{"compound": "diamond cubic Si", "space_group": "Fd-3m", "system": "B on Si's site next to In on Si's site, in its lowest form at each charge", "method": "HSE06 hybrid DFT", "remark": "the spin is unsure", "lowest principal value of the elastic dipole (positive if it expands the crystal) (charge 0) [eV]": -8.0, "middle principal value of the elastic dipole (positive if it expands the crystal) (charge 0) [eV]": 1.3, "highest principal value of the elastic dipole (positive if it expands the crystal) (charge 0) [eV]": 1.3}
{"compound": "β-silicon nitride", "system": "C–B defect pair (C_Si–B_Si), in its lowest form at each charge", "method": "DD-r²SCAN", "remark": "the pair may not be bound; not checked against measurements", "lowest principal value of the elastic dipole (positive if it expands the crystal) (charge -1, Fermi level at the valence band top) [eV]": -30.8, "middle principal value of the elastic dipole (positive if it expands the crystal) (charge -1, Fermi level at the valence band top) [eV]": -29.5, "highest principal value of the elastic dipole (positive if it expands the crystal) (charge -1, Fermi level at the valence band top) [eV]": -28.6}
{"compound": "β-silicon carbide", "system": "vacancy–P defect pair (V_C–P_Si), in its lowest form at each charge", "method": "DD-r²SCAN", "remark": "not checked against measurements", "lowest principal value of the elastic dipole (positive if it expands the crystal) (charge +2, Fermi level at the valence band top) [eV]": -7.1, "middle principal value of the elastic dipole (positive if it expands the crystal) (charge +2, Fermi level at the valence band top) [eV]": -7.1, "highest principal value of the elastic dipole (positive if it expands the crystal) (charge +2, Fermi level at the valence band top) [eV]": 7.6}
{"compound": "aluminum nitride", "system": "N–Ge defect pair (N_i–Ge_Al), in its lowest form at each charge", "method": "DD-r²SCAN", "remark": "not checked against measurements", "lowest principal value of the elastic dipole (positive if it expands the crystal) (charge +1, Fermi level at the valence band top) [eV]": 10.5, "middle principal value of the elastic dipole (positive if it expands the crystal) (charge +1, Fermi level at the valence band top) [eV]": 13.3, "highest principal value of the elastic dipole (positive if it expands the crystal) (charge +1, Fermi level at the valence band top) [eV]": 24.0}
{"compound": "cubic diamond (carbon)", "system": "S interstitial, in the lowest form on its migration path", "method": "DFT (PBEsol)", "remark": "the same calculation in r2SCAN missed its lab check", "lowest principal value of the elastic dipole (positive if it expands the crystal) (charge 0) [eV]": 23.9, "middle principal value of the elastic dipole (positive if it expands the crystal) (charge 0) [eV]": 33.1, "highest principal value of the elastic dipole (positive if it expands the crystal) (charge 0) [eV]": 85.3}
{"compound": "monoclinic HfO2", "space_group": "P21/c", "system": "F on O's site next to F on O's site, in its lowest form at each charge", "method": "DD-r²SCAN", "remark": "the supercell may bias an open shell's anisotropy; not checked against measurements", "lowest principal value of the elastic dipole (positive if it expands the crystal) (charge -1, Fermi level at the valence band top) [eV]": -6.4, "middle principal value of the elastic dipole (positive if it expands the crystal) (charge -1, Fermi level at the valence band top) [eV]": 2.0, "highest principal value of the elastic dipole (positive if it expands the crystal) (charge -1, Fermi level at the valence band top) [eV]": 3.3}
{"compound": "monoclinic zirconium oxide", "system": "vacancy–C defect pair (V_O–C_O), in the lowest form on its migration path", "method": "HSE06 hybrid DFT", "remark": "not checked against measurements", "lowest principal value of the elastic dipole (positive if it expands the crystal) (charge 0) [eV]": 2.8, "middle principal value of the elastic dipole (positive if it expands the crystal) (charge 0) [eV]": 4.5, "highest principal value of the elastic dipole (positive if it expands the crystal) (charge 0) [eV]": 7.5}
{"compound": "C16 copper dialuminide", "system": "Li-for-Cu substitution", "method": "DFT (PBEsol)", "remark": "not checked against measurements", "lowest principal value of the elastic dipole (positive if it expands the crystal) [eV]": 0.6, "middle principal value of the elastic dipole (positive if it expands the crystal) [eV]": 1.6, "highest principal value of the elastic dipole (positive if it expands the crystal) [eV]": 1.6}
{"compound": "cubic indium sesquioxide", "system": "Mn-for-In substitution, in its lowest form at each charge", "method": "r2SCAN meta-GGA", "remark": "the supercell may bias an open shell's anisotropy; not checked against measurements", "lowest principal value of the elastic dipole (positive if it expands the crystal) (charge +1, Fermi level at the valence band top) [eV]": -12.2, "middle principal value of the elastic dipole (positive if it expands the crystal) (charge +1, Fermi level at the valence band top) [eV]": -12.2, "highest principal value of the elastic dipole (positive if it expands the crystal) (charge +1, Fermi level at the valence band top) [eV]": -8.9}
{"compound": "ordered Hf0.5Zr0.5O2", "space_group": "Pc", "system": "H–F defect pair (H_i–F_O), an ordered alloy, in its lowest form at each charge", "method": "r2SCAN meta-GGA", "remark": "the pair may not be bound; not checked against measurements", "lowest principal value of the elastic dipole (positive if it expands the crystal) (charge +2, Fermi level at the valence band top) [eV]": -1.8, "middle principal value of the elastic dipole (positive if it expands the crystal) (charge +2, Fermi level at the valence band top) [eV]": 4.9, "highest principal value of the elastic dipole (positive if it expands the crystal) (charge +2, Fermi level at the valence band top) [eV]": 7.6}
{"compound": "gallium(III) nitride", "system": "K-for-Ga substitution, in its lowest form at each charge", "method": "r2SCAN meta-GGA", "remark": "not checked against measurements", "lowest principal value of the elastic dipole (positive if it expands the crystal) (charge -1, Fermi level at the valence band top) [eV]": 17.2, "middle principal value of the elastic dipole (positive if it expands the crystal) (charge -1, Fermi level at the valence band top) [eV]": 17.4, "highest principal value of the elastic dipole (positive if it expands the crystal) (charge -1, Fermi level at the valence band top) [eV]": 19.9}
{"compound": "InGaZnO4", "space_group": "P2/m", "system": "N on O's site next to W on In's site, with its cations ordered, in its lowest form at each charge", "method": "DD-r²SCAN", "remark": "the supercell may bias an open shell's anisotropy; not checked against measurements", "lowest principal value of the elastic dipole (positive if it expands the crystal) (charge +1, Fermi level at the valence band top) [eV]": -3.9, "middle principal value of the elastic dipole (positive if it expands the crystal) (charge +1, Fermi level at the valence band top) [eV]": -3.5, "highest principal value of the elastic dipole (positive if it expands the crystal) (charge +1, Fermi level at the valence band top) [eV]": 5.1}
{"compound": "β-Ga2O3", "space_group": "C2/m", "system": "Fe on Ga's site, in its lowest form at each charge", "method": "HSE06 hybrid DFT", "remark": "the spin is unsure; the supercell may bias an open shell's anisotropy; not checked against measurements", "lowest principal value of the elastic dipole (positive if it expands the crystal) (charge +1, Fermi level at the valence band top) [eV]": -3.6, "middle principal value of the elastic dipole (positive if it expands the crystal) (charge +1, Fermi level at the valence band top) [eV]": -2.4, "highest principal value of the elastic dipole (positive if it expands the crystal) (charge +1, Fermi level at the valence band top) [eV]": 3.4}
{"compound": "cubic yttrium(III) oxide", "space_group": "Ia-3", "system": "vacancy–Ti defect pair (V_Y–Ti_Y), in the lowest form on its migration path", "method": "r2SCAN meta-GGA", "remark": "a rival form or path lies close; not checked against measurements", "lowest principal value of the elastic dipole (positive if it expands the crystal) (charge -2, Fermi level at the valence band top) [eV]": -9.3, "middle principal value of the elastic dipole (positive if it expands the crystal) (charge -2, Fermi level at the valence band top) [eV]": -3.6, "highest principal value of the elastic dipole (positive if it expands the crystal) (charge -2, Fermi level at the valence band top) [eV]": 2.9}
{"compound": "α-quartz silicon dioxide", "system": "Os-for-Si substitution, in its lowest form at each charge", "method": "DD-r²SCAN", "remark": "the supercell may bias an open shell's anisotropy; not checked against measurements", "lowest principal value of the elastic dipole (positive if it expands the crystal) (charge -1, Fermi level at the valence band top) [eV]": -6.9, "middle principal value of the elastic dipole (positive if it expands the crystal) (charge -1, Fermi level at the valence band top) [eV]": 7.7, "highest principal value of the elastic dipole (positive if it expands the crystal) (charge -1, Fermi level at the valence band top) [eV]": 11.8}
{"compound": "alpha-aluminium oxide", "system": "vacancy–Si defect pair (V_O–Si_Al), in its lowest form at each charge", "method": "DD-r²SCAN", "remark": "the supercell may bias an open shell's anisotropy; not checked against measurements", "lowest principal value of the elastic dipole (positive if it expands the crystal) (charge -2, Fermi level at the valence band top) [eV]": 4.4, "middle principal value of the elastic dipole (positive if it expands the crystal) (charge -2, Fermi level at the valence band top) [eV]": 21.8, "highest principal value of the elastic dipole (positive if it expands the crystal) (charge -2, Fermi level at the valence band top) [eV]": 39.7}